Relaxed structures from a DFT study of the etch step (*O)3Si(OH) + HF(g) + HF(g) → (*O)2SiF(OH) + *OH + HF(g) (HF breaking the Si-O back bond, with a second HF as the proton's relay) on amorphous SiO2 with 4.1 OH per nm²

They can include metastable forms and reference structures, such as a clean host or a free molecule. Learned potentials proposed many of the starting structures, and made any amorphous part.

A slab (F2H14O60Si29), relaxed in r2SCAN+rVV10 with the first 34 atoms held:
105
Lattice="12.0481 0 0 -0.1842 12.0409 0 0 0 25" pbc="T T F"
H 6.495 8.504 6
H 1.397 2.37 6.221
H 5.891 4.253 6.189
H 11.44 11.547 6.235
O 0.269 11.591 6.618
O 0.771 2.226 6.933
O 8.161 3.645 7.092
H 10.633 4.226 7.212
Si 6.606 3.958 7.436
Si 6.571 8.685 7.449
Si 0.771 0.764 7.654
O 7.192 10.182 7.744
H 2.94 4.14 7.884
Si 9.444 3.98 8.027
O 5.941 2.668 8.148
O 7.549 7.546 8.092
O 5.076 8.57 8.086
O 2.237 0.405 8.21
O 6.488 5.182 8.481
O 9.145 0.083 8.704
O 11.695 0.874 8.784
O 9.067 5.368 8.81
O 3.884 10.753 8.875
O 9.703 2.679 8.951
Si 7.654 6.183 8.968
Si 7.948 10.878 9.001
Si 3.326 0.06 9.347
Si 10.2 1.178 9.301
Si 4.285 9.267 9.312
O 8.806 9.659 9.647
O 2.968 8.441 9.835
O 6.863 11.426 10.101
O 5.329 9.28 10.562
O 2.308 11.819 10.685
Si 3.011 4.298 9.328
O 3.018 5.894 9.452
O 4.474 1.162 9.659
Si 5.361 2.516 9.667
O 4.378 3.745 9.988
O 1.797 3.602 10.147
O 7.316 6.426 10.532
Si 2.854 7.018 10.568
O 6.525 2.628 10.809
O 10.337 1.088 10.903
Si 9.202 9.474 11.214
O 1.412 6.783 11.272
O 10.686 10.003 11.499
O 11.731 3.261 11.552
O 4.141 7.024 11.57
Si 1.3 3.31 11.665
O 9 7.961 11.715
Si 7.104 11.483 11.704
O 9.042 3.176 11.768
Si 10.452 2.354 11.918
Si 4.961 8.398 11.911
Si 7.61 2.44 11.999
Si 7.655 7.083 11.961
Si 2.017 0.286 12.145
O 7.938 0.862 12.061
O 8.185 10.364 12.103
O 1.966 1.919 12.198
O 0.337 11.795 12.38
O 6.409 7.996 12.496
O 1.689 4.573 12.637
Si 1.18 6.121 12.741
O 5.862 11.294 12.723
Si 11.427 10.585 12.813
O 3.966 9.246 12.853
O 7.937 6.025 13.143
O 11.708 6.157 13.326
O 2.776 11.614 13.258
O 10.699 1.826 13.413
O 0.227 9.322 13.361
O 7.142 2.774 13.523
O 1.961 7.177 13.711
O 10.364 11.233 13.875
Si 3.363 10.27 13.956
Si 1.168 8.455 14.364
Si 5.949 11.238 14.371
Si 10.314 0.698 14.506
H 8.01 10.36 14.493
Si 8.258 6.383 14.709
O 9.688 7.175 14.726
Si 7.38 1.814 14.82
Si 11.189 6.619 14.814
O 6.223 0.705 14.931
O 8.749 0.949 14.852
O 2.276 9.498 14.885
O 7.13 10.239 14.868
O 4.57 10.658 14.942
H 6.989 8.192 15.189
F 1.582 1.652 15.299
O 7.108 7.257 15.407
O 0.14 7.757 15.413
H 1.495 2.589 15.472
O 8.573 5.039 15.552
H 0.041 1.047 15.794
F 1.286 4.057 15.816
H 7.931 4.34 15.783
O 11.231 5.313 15.813
O 11.132 0.889 15.869
H 0.401 4.482 15.859
H 10.34 4.921 15.931
O 7.258 2.837 16.084
H 7.195 2.468 16.968
